Calculated properties

- TiCo2IrSi5 (titanium cobalt iridium silicide) in P3m1, ε_biax = -0.5% in the (0001) plane: r2SCAN meta-GGA strain normal to the (0001) plane 0.556 %